Formula, Symmetry, Case, Method, Remark, Formation energy E_f [eV]
BaLaPd2Sb2, P-3m1, "neutral Pd_La, 24-atom supercell, referenced to the pure elements", PBEsol, doubtful: a reported test of magnetic order or of stability may not show what is said of it, 4.0
BiSb2GaTe6, Cm, "neutral V_Sb (site 2 of 2), 30-atom supercell, referenced to the pure elements", rVV10, -, 1.5
Yb2SnGe2, P4/mbm, "neutral Ge_Sn, 30-atom supercell, referenced to the pure elements", PBEsol, -, 0.3
Li2InAlSe4, I-42m, "neutral Li vacancy, 40-atom cell, from the pure elements", r2SCAN+rVV10, -, 3.5
HfSn3S6Se2, P3m1, "neutral V_S (site 2 of 6), 36-atom supercell, referenced to the pure elements", LDA, doubtful: it includes the strain energy of another functional's geometry, 1.6
Ca2AuCu3Ge4, P-4m2, "neutral Ca vacancy, 30-atom cell, from the pure elements", PET-OMat-S (machine-learned potential), -, 3.1
SnSi3C2Ge2, Pm, "neutral V_Si (site 6 of 6), 32-atom supercell, referenced to the pure elements", PBEsol, -, 2.5
Co6Ga5Al, Cmmm, "neutral V_Ga (site 2 of 3), 36-atom supercell, referenced to the pure elements", PET-OMat-S (machine-learned potential), -, 1.7
Nb5Ge3, P6_3/mcm, "neutral V_Nb (8-fold site), 32-atom supercell, Ge-rich conditions", AM05, doubtful: it includes the strain energy of another functional's geometry, 1.0
In7GaAs5Sb3, R3m, "neutral Ga_In (site 1 of 7), 48-atom supercell, referenced to the pure elements", PET-OMat-S+D3(BJ) (machine-learned potential), -, 0.0
ordered Sn0.5Ge0.5, R3m, "neutral V_Ge (site 3 of 7), 42-atom supercell, Ge-rich conditions", r2SCAN, -, 1.8
TiSn3S6Se2, P3m1, "neutral Sn vacancy (site 3 of 3), 36-atom cell, from the pure elements", r2SCAN+D3(BJ), -, 4.8